First-principles data

the scandium aluminum oxide ScAlO3 [P2_1/m] ((100) in-plane biaxial strain of +3%) was studied in DFT-LDA, where its energy difference ΔE with respect to the unstrained lattice equals 15.61 meV atom⁻¹ and its average in-plane normal stress (+ tensile, − compressive) equals 7.173 GPa.
PbS2Se2Sn2Zn [Cm] was studied in DFT (r2SCAN), where its electron effective mass equals 0.42 mₑ.